With HSE06, we obtain for a (V_O + 2H) defect near the interface of HfO₂/SiO₂ with Si₀.₇₅Ge₀.₂₅(001) strained to the Si lattice (interface 1: top Si₀.₇₅Ge₀.₂₅(001) face/a-SiO₂, site 2.8 Å into the SiO₂) (remark: one site in one model; not checked against measurements) a binding energy (positive if bound) relative to 2 separate atoms of interstitial H 1.2 Å into the amorphous SiO2 (Fermi level at the VBM of Si0.75Ge0.25) of 3.15 eV, a binding energy (positive if bound) relative to 2 separate atoms of interstitial H 1.2 Å into the amorphous SiO2 (Fermi level at mid-gap of Si0.75Ge0.25) of 2.23 eV and a binding energy (positive if bound) relative to 2 separate atoms of interstitial H 1.2 Å into the amorphous SiO2 (Fermi level at the CBM of Si0.75Ge0.25) of 1.32 eV.